Q: What does r2SCAN+U give for AgV(SO4)2 in R-3, #148?
A: The effective mass of electrons in the (001) plane is 9.3 m₀ and the electron effective mass along c is 30 m₀.

Task: estimate the r2SCAN result for the 121Sb Mössbauer spectrum of Au4InSb in P2/c.
Answer: chemical isomer shift of antimony with respect to InSb -2.34 mm/s, signed quadrupole coupling constant (QCC) of Sb -2.98 mm/s, Sb-site Vzz 6.79 ×10²¹ V/m² and Sb quadrupolar asymmetry parameter ηQ 0.62

Task: estimate the r2SCAN result for YNi6Zn6 in Immm, #71.
Answer: width of the energy range where the principal components of Re ε differ in sign 0.00 eV and average interband dielectric loss factor ε″ over the 800–2500 nm band 47

Q: What does HSE06 give for Ag2CuTaS4 in Pmn2_1, #31?
A: The computed energy gap is 2.17 eV.

Task: estimate the r2SCAN+rVV10 result for C18H28CoN6O12 in P-1, #2.
Answer: me* 14.00 m₀

Task: estimate the r2SCAN result for Ba2Zn2P2O in C2/m, #12.
Answer: bulk modulus B 61 GPa

Q: What does r2SCAN give for the 237Np nuclear gamma resonance (NGR) spectrum of LiBaNpF8 in P1, #1?
A: The chemical isomer shift of neptunium with respect to NpAl2 is -38 mm/s.

Q: What does r2SCAN give for MgZr4Pd in P4/mmm?
A: The resistivity–mean free path product along the worst axis is 29.0 ×10⁻¹⁶ Ω m².

Task: estimate the r2SCAN result for Ba2Ag5Ga3 in P-4m2, #115.
Answer: bulk modulus B 54 GPa

Q: What does r2SCAN+rVV10 give for CsGd2CuSe3S in Cmcm, #63?
A: The Gd quadrupolar coupling constant CQ (absolute value) is 61.4 MHz, the maximum gadolinium nuclear quadrupole resonance (NQR) frequency is 32.8 MHz, the Cu-site Vzz is -3.19 ×10²¹ V/m², the Cu quadrupolar asymmetry parameter ηQ is 0.69, the Cu quadrupolar coupling constant CQ (absolute value) is 17.0 MHz and the maximum copper nuclear quadrupole resonance (NQR) frequency is 9.13 MHz.

Task: estimate the r2SCAN result for Cu4Te2SeS in I-42m, #121.
Answer: unscreened intraband plasma energy 4.49 eV, smallest eigenvalue of the unscreened plasma frequency tensor 3.71 eV, position of the lowest plasmon resonance 2.54 eV, transparency bandwidth above the plasmon resonance 0.02 eV, quasi-static Q_LSPR (−ε1/ε2) at 633 nm 3.6 and solar absorptance of an opaque sample 29 %

Task: estimate the r2SCAN result for Y5CuS4 in C2/m.
Answer: L* (CIELAB colour) 75, redness (a*) 0.00, b* coordinate in CIELAB colour space 23 and chroma in the CIE L*a*b* colour space 23

Task: estimate the r2SCAN+rVV10 shifted to the HSE06 gap result for BaPtCl6 in R-3m, #166.
Answer: refractive index at 589 nm (E ⊥ c) 2.20 and refractive index at 589 nm for light polarized along c 2.35

Task: estimate the HSE06 result for Li2YNpO6 in R-3, #148.
Answer: computed minimum vertical gap between the valence and conduction bands 3.16 eV, computed band gap in the presence of spin-orbit coupling 2.81 eV and computed smallest direct gap including spin–orbit coupling (SOC) 2.84 eV

Q: What does r2SCAN+rVV10 give for Ag2ZnSnTe2S2 in Fmm2, #42?
A: The Pugh's ratio B/G is 3.67, the speed of sound (longitudinal) is 3.63 km s⁻¹, the vt is 1.62 km s⁻¹, the mean sound speed is 1.83 km s⁻¹, the Debye characteristic temperature is 182 K and the minimal lattice thermal conductivity (k_min) is 0.43 W m⁻¹ K⁻¹.

Q: What does r2SCAN give for Zr2BeAs in P21/m?
A: The Be-site Vzz is 0.29 ×10²¹ V/m², the Be quadrupolar asymmetry parameter ηQ is 0.91, the Be quadrupolar coupling constant CQ (absolute value) is 0.372 MHz, the maximum beryllium nuclear quadrupole resonance (NQR) frequency is 0.210 MHz, the As-site Vzz is -2.47 ×10²¹ V/m² and the As quadrupolar asymmetry parameter ηQ is 0.19.